DFT results

At the Eliashberg theory (on r²SCAN's linear response, with PBEsol's spin-orbit correction) level, TaNb2Sn (space group Ama2) (spin-orbit: if heavy) shows a clean-limit coherence length of 7 nm, a spread of the SC gap Δ(k) over the FS (r2SCAN, incl. any SOC correction) of 36 % and a r2SCAN λ⟨ω²⟩ with spin-orbit correction where applied of 346 meV². At the Eliashberg theory (on r²SCAN's linear response, with PBEsol's spin-orbit correction) level, Hf2ZrTa4Nb8 (space group I4/m) (spin-orbit: if heavy) shows a clean-limit coherence length of 10 nm, a spread of the SC gap Δ(k) over the FS (r2SCAN, incl. any SOC correction) of 17 % and a r2SCAN λ⟨ω²⟩ with spin-orbit correction where applied of 286 meV².